monoclinic CsKAgSb [P2$_{1}$/m, monoclinic]; DFT (r2SCAN); calculated E$_{g}$ 1.27 eV